Task: estimate the r2SCAN+rVV10 result for polar orthorhombic (Pca21) Hf0.5Zr0.5O2 with Mg on 9.38% of the cation sites and compensating vacancies on 4.69% of the O sites (zero stress, one Zr15Hf14Mg3O61 special quasirandom structure (SQS)).
Answer: volume per cation site 33.23 Å³ and mean polar displacement of the anions from their fluorite sites 0.224 Å

Q: What does r2SCAN molecular dynamics give for one impact of a neutral 25 eV Ar atom on Si(100)-(2×1) surface with all dimers doubly occupied by Cl (one per dimer atom) (incident along the normal, on a line that passes 1.91 Å from Si 1.2 Å below the top and 0.14 Å from Si 2.5 Å below the top, slab at 0 K, depths below the host's highest atom, negative above it) (remark: one trajectory, not a mean)?
A: The distance from the projectile to its nearest atom (at 557.2 fs) is 2.65 Å.

Q: What does DFT (PBEsol) give for the band of the C-H stretch of CH3 bonded to N (the lower in wavenumber of 2 such; 2 modes per cell) at the reacting site after the step N-H* + SiMe2(NMe2)2 → N-SiMe2(NMe2)* + HNMe2 on β-Si3N4(0001) with 6.0 NH2/nm² and 6.0 NH/nm² (computational cell 1.5 nm² in area) (remark: not checked against measurements; the product may have lower forms)?
A: The infrared intensity (per cell, field normal to the surface) is 110 km/mol.

Q: What does RPBE give for a 5-atom Ag cluster on bare WC(0001), ending in W (unreacted with the surface) (remark: the same calculation in r2SCAN+rVV10 missed its lab check)?
A: The energy of the heaped or upright form less the flat-lying form is 0.37 eV.

Q: What does DFT (PBEsol) give for P21/c ZrO2 with 18.8% of the cations replaced by Yb, charge-balanced by O vacancies at 4.69% site concentration (zero stress, one Zr26Yb6O61 special quasirandom structure (SQS)) (remark: not checked against measurements; the polar phase is strongly distorted; the monoclinic phase is strongly distorted)?
A: The energy relative to the polar Pca21 phase is -24.5 meV per formula unit.

Q: What does DFT (PBEsol) give for AlN:Zn,Hf (16.7 and 16.7 cat%, respectively), layered hexagonal structure with the layers fixed flat (zero stress, one Al32Zn8Hf8N48 special quasirandom structure (SQS)) (remark: not checked against measurements)?
A: The energy relative to the wurtzite phase is 130.5 meV per formula unit.

Q: What does r2SCAN+rVV10 give for the etch step NF3(g) → F (on 1 Si) + NF2 (on 1 Si) (NF3 breaking its N-F bond) on (010)-oriented NiSi with a bare surface (Pnma axes, b shorter than a and c) (periodic surface cell, 1.13 nm² in area) (remark: not checked against measurements; the surface is metastable, as it has a lower form)?
A: The activation barrier (from the adsorbed state) is 0.16 eV, the transition-state energy (relative to the separated reactants) is -0.29 eV, the reverse barrier is 4.40 eV and the overall barrier (largest rise from any state to a later one) is 0.16 eV.

Task: estimate the HSE06 hybrid DFT result for manganese atom replacing tungsten next to a missing selenium atom in a free-standing 2H-WSe2 monolayer (remark: not checked against measurements).
Answer: binding energy (positive if they attract) (between neutral defects) 1.04 eV

Task: estimate the a collision-limit estimate on PBE0-D3(BJ) result for the gas-phase reaction Y(dmamp)3 → Y(dmamp)2 + dmamp (dmamp: 1-dimethylamino-2-methyl-2-propoxo) (remark: not checked against measurements; the functionals disagree widely).
Answer: log10 of an upper bound on the high-pressure rate constant in s⁻¹ (200 °C) -33.4, log10 of an upper bound on the high-pressure rate constant in s⁻¹ (300 °C) -23.8 and log10 of an upper bound on the high-pressure rate constant in s⁻¹ (400 °C) -17.0

Q: What does HSE06 ΔSCF on r2SCAN+rVV10 geometries give for a Cl atom (bonded to Al of the surface; Cl-surface Al 2.12 Å) of reacted SiH2Cl2 (split into SiH2 (on O) and 2 × Cl (on Al)) on bare, unpassivated (0001) surface of the α polymorph of Al2O3 (0.73 nm⁻² coverage) (remark: its lab check passed, but had no case like this; other products may be lower)?
A: The core-level Cl 2p3/2 binding energy (from the vacuum level of the adsorbate-free surface, calibrated to one measured line) is 203.37 eV.

Q: What does r2SCAN meta-GGA give for a Zn atom (bonded to 4 O; 3.96 Å from the defect) at interstitial H (charge -1; as a hydroxyl; nearest metals Zn at 2.5 Å, Zn at 2.7 Å, Zn at 2.8 Å, Ga at 2.9 Å and Ga at 3.0 Å) in a-Ga-Zn-O (cation ratio Ga:Zn = 1:2) (remark: such values missed their lab check; a learned potential made the glass; it may ionize in a larger cell; metals trap two of the electrons, and in HSE06 such forms are almost never as stable as charge +1)?
A: The quadrupole coupling C_Q of ⁶⁷Zn is 18.8 MHz and the field-gradient asymmetry η is 0.72.

Q: What does DFT (PBEsol) give for SrTiO3 in Pm-3m (cubic perovskite structure, in tension along [111], other stresses relaxed) (remark: the same calculation in r2SCAN missed its lab check; in r2SCAN the structure is unstable, or nearly so, even before it's strained; another distortion may set in much earlier; earlier instabilities weren't tested)?
A: The ideal tensile strength (first peak of the true stress) is 57.9 GPa.

Q: What does r2SCAN+rVV10 give for one Ar atom in non-crystalline SiO2 of normal mass density from a bond-switching simulation (lowest-energy interstitial site of one cell, centre 3.12 Å from the nearest pristine host atom, shortest contact with the host Ar···O 3.16 Å) (remark: not checked against measurements; the glass is a bond-switching model)?
A: The solution energy (from the free gas, negative if bound) is -0.26 eV and the zero-point correction to the solution energy is 0.01 eV.

Task: estimate the r2SCAN meta-GGA result for an O atom (bonded to 2 In, 1 Ga and 1 Zn; 3.11 Å from the defect) at an O vacancy holding one H (charge +1; as H on metal; the missing O was bonded to 1 Ga and 3 Zn; nearest metals Zn at 1.8 Å, Zn at 1.9 Å, Zn at 2.6 Å, Ga at 3.0 Å and In at 3.4 Å) in InGaZnO4 (amorphous) (remark: not checked against measurements; a learned potential made the glass; without the cell's charged background, about 0.2 eV higher per unit of positive charge; with the core hole its sign may differ).
Answer: initial-state O 1s binding-energy shift (relative to its element's mean in the defect-free film) -0.39 eV and initial-state O 1s binding-energy shift (relative to the same atom without the defect) -0.06 eV

Task: estimate the rev-vdW-DF2//r2SCAN+rVV10 result for the etch reaction LaCl3(s) + PMe3(g) → LaCl3(PMe3)(g) of bulk LaCl3 in P63/m (remark: only r2SCAN+rVV10 has a lab check's verdict).
Answer: overall reaction energy per atom removed 1.99 eV

Task: estimate the r2SCAN-D4//ωB97X-D3(BJ) result for the gas-phase protolysis Ru(C2H5)Cp(CO)2 + CH3CH(CH3)OH → Ru(CH3CH(CH3)O)Cp(CO)2 + C2H6 (remark: the same calculation in ωB97M-V missed its lab check on transition metals' reaction enthalpies).
Answer: reaction enthalpy at 298 K 4.4 kJ/mol

Q: What does optB88-vdW//rev-vdW-DF2 give for the reaction Ru(EtCp)(dmpd)* → Ru(cyclo[C(CH2CH2)CHCHCHCH])(dmpd)* + H* on Ru(10-11) (dmpd: 2,4-dimethylpentadienyl) (remark: the same calculation in rev-vdW-DF2 missed its lab check)?
A: The activation barrier from the adsorbed reactant is 0.99 eV and the energy of the transition state relative to the gas-phase reactant is -0.75 eV.

Task: estimate the r2SCAN ΔSCF on r2SCAN+rVV10 geometries result for a surface O atom (bonded to Hf, and to Si of the adsorbate; accepting an H bond from O; level with the adsorbate-free surface's top heavy atom) beside the adsorbed product of the step O-H* + Si2Cl6 → O-Si(SiCl3)Cl2* + HCl (SiCl3 = trichlorosilyl) on hydroxylated monoclinic HfO2(-111) surface (2.3 terminal OH/nm², 2.3 bridging OH/nm²) (0.76 nm⁻² coverage) (remark: its lab check passed, but had no case like this; the product may have lower forms).
Answer: core-level O 1s binding energy (from the vacuum level of the adsorbate-free surface, calibrated to one measured line) 535.22 eV, core-level O 1s binding-energy shift (relative to the substrate's own line) 0.02 eV, initial-state part of the O 1s shift (relative to the substrate's own line) -0.38 eV and final-state (screening) part of the O 1s shift (relative to the substrate's own line) 0.40 eV

Q: What does rev-vdW-DF2 give for the Ta(CH3)3Cl adsorbate on an ε-TaN(10-11) slab with N termination (remark: some starts fell apart, so it may be short-lived)?
A: The net Bader charge on the adsorbate is -0.28 e, the work function change on adsorption (one adsorbate per 1.12 nm²) is 0.03 eV and the highest harmonic wavenumber of the adsorbate is 3005 cm-1.

Task: estimate the r2SCAN+rVV10 result for MoO2Cl2 adsorbed on a full inhibitor layer of 3-hexyne (bound by hexyne → C6H9* + ½ H2; 3.0 per nm²), less one molecule per cell, on bare platinum(111) (1.67 nm² of surface per supercell) (remark: not checked against measurements).
Answer: molecular adsorption energy (negative if bound) -1.54 eV

Q: What does transition-state theory on r2SCAN+rVV10 give for a single Cl adatom on Al(111) (remark: this method missed its lab check on barriers)?
A: The rate per path of hopping in the easiest direction (25 °C) is 2.3e+09 s⁻¹, the rate per path of hopping in the easiest direction (100 °C) is 8.8e+09 s⁻¹ and the rate per path of hopping in the easiest direction (250 °C) is 3.9e+10 s⁻¹.

Task: estimate the r2SCAN+rVV10 result for the band of the symmetric C-H stretch of CH3 bonded to Si (one mode per cell) at the reacting site after the step SiH3CH3(g) → SiH2CH3* + H* (at two bonded surface atoms (bare Ge and bare Ge)) on otherwise H-covered Ge(110) (1.4 nm² cell) (remark: not checked against measurements; this method's intensities are noisy on Si and Ge, and weak ones by twofold or more; the product may have lower forms).
Answer: infrared intensity (per cell, field normal to the surface) 1.7 km/mol

Q: What does scalar-relativistic r2SCAN give for a free pair of neutral vanadium and selenium atoms (lowest state identified, spin-unrestricted SCF)?
A: The expectation value of S² (0.6 Å apart) is 0.75, the expectation value of S² (0.7 Å apart) is 0.75, the expectation value of S² (0.8 Å apart) is 0.75, the expectation value of S² (0.9 Å apart) is 0.75, the expectation value of S² (1 Å apart) is 3.76 and the expectation value of S² (1.1 Å apart) is 8.76.

Task: estimate the r2SCAN+rVV10 result for polar orthorhombic (Pca21) HfO2 with Ba on 3.12% of the cation sites and compensating vacancies on 1.56% of the O sites ((111) film at -1% biaxial strain, one quasi-random Hf31BaO63 cell, uniform polarization reversal with oxygen crossing the cation planes, through Pbcm) (remark: this method missed its lab check; real films switch at far lower fields).
Answer: intrinsic coercive field from the path's steepest slope (forward) 18.4 MV/cm and intrinsic coercive field from the path's steepest slope (backward) 20.7 MV/cm

Task: estimate the PBEsol on HSE06 geometries result for a Si dangling bond (backed by three Si, a centre of the Pb family) (charge -1; 1.8 Å into the Si from the interface; nearest its centre are Si at 0.0 Å, Si at 2.3 Å and Si at 2.3 Å) in a stack of SiO2 on Si(110) (model 2) (remark: atoms' shifts narrowly missed their lab check; one small model of the interface).
Answer: initial-state O 1s binding-energy shift caused by the defect (one atom 3.9 Å from the defect's centre) -0.37 eV

Task: estimate the r2SCAN+rVV10 result for AlMe3 adsorbed on bare CoSi2(111), ending in a Si-Co-Si trilayer (coverage 0.91 per nm², intact) (remark: not checked against measurements; at best metastable, as a reacted form is lower in r2SCAN+rVV10).
Answer: adsorption energy (against half a free Al2Me6 molecule) -0.27 eV

Task: estimate the LAK on r2SCAN geometries result for an O atom (bonded to 2 In and 1 Ga; to 2 In, 1 Ga and 1 Zn without the defect; 3.66 Å from the defect) at an O vacancy (charge +2; the missing O was bonded to 1 In, 1 Ga and 2 Zn; nearest metals Zn at 2.6 Å, Zn at 2.9 Å, Ga at 3.1 Å, In at 3.1 Å and In at 3.4 Å) in amorphous In-Ga-Zn oxide (In:Ga:Zn = 3:1:2) (remark: such values missed their lab check; a learned potential made the glass; includes a lasting rearrangement of the glass).
Answer: quadrupole coupling C_Q of ¹⁷O 2.95 MHz

Task: estimate the ωB97M-V//ωB97X-D3(BJ) result for the gas-phase DEA reaction VOBr2 + e⁻ → VOBr⁻ + Br (remark: not checked against measurements; unsure, as CCSD(T) disagrees).
Answer: thermochemical threshold energy at 0 K 1.39 eV

Q: What does harmonic transition-state theory on optB88-vdW//rev-vdW-DF2 give for the reaction CH3C(C)CH2* → CH2C(C)CH2* + H* on Al-terminated Al3Ta(110) (remark: the same calculation in rev-vdW-DF2 missed its lab check on barriers)?
A: The log10 of the forward rate constant in s⁻¹ (200 °C) is 0.8, the log10 of the forward rate constant in s⁻¹ (300 °C) is 2.9, the log10 of the forward rate constant in s⁻¹ (400 °C) is 4.5 and the log10 of the backward rate constant in s⁻¹ (300 °C, per site at unit coverages) is 6.1.

Q: What does HSE06 on r2SCAN+rVV10 geometries give for an M-phase (P21/c) Hf0.5Zr0.5O2 (001) film with 4 layers of metal ions and vacuum on both sides (Hf and Zr alternating from plane to plane, clean and uncapped) (remark: not checked against measurements)?
A: The surface energy (mean of both faces) is 1.5 J/m2, the energy relative to the bulk monoclinic (P21/c) phase is 629.0 meV per cation, the energy of the crystal that it was cut from relative to the bulk monoclinic (P21/c) phase is 0.1 meV per cation and the magnitude of the difference between its faces' vacuum levels is 0.04 eV.

Task: estimate the r2SCAN meta-GGA result for an O atom (bonded to 1 In, 1 Ga and 2 Zn; 3.79 Å from the defect) at an O vacancy (charge +2; the missing O was bonded to 2 In and 2 Zn; nearest metals Zn at 2.0 Å, In at 2.4 Å, In at 2.4 Å, Zn at 3.0 Å and Ga at 3.4 Å) in a-InGaZnO (In:Ga:Zn = 1:1:2) (remark: not checked against measurements; a learned potential made the glass; includes a lasting rearrangement of the glass; without the cell's charged background, about 0.2 eV higher per unit of positive charge; with the core hole its sign may differ).
Answer: initial-state O 1s binding-energy shift (relative to its element's mean in the defect-free film) 0.21 eV and initial-state O 1s binding-energy shift (relative to the same atom without the defect) -0.02 eV

Q: What does HSE06 on r2SCAN geometries give for an O atom (bonded to 2 Ga; to 3 Ga without the defect; 2.75 Å from the defect) at an O vacancy (charge 0; the missing O was bonded to 2 In and 2 Ga; nearest metals In at 2.0 Å, In at 2.0 Å, Ga at 2.1 Å, Ga at 2.5 Å and Ga at 3.1 Å) in a-In-Ga-O (cation ratio In:Ga = 1:5) (remark: such values missed their lab check; a learned potential made the glass)?
A: The quadrupole coupling C_Q of ¹⁷O is 5.43 MHz.